First-principles data

When FeCo3B4 (Pm) is calculated with r2SCAN (remark: the magnetic order is undecided), the net moment is 0.13 μB/atom.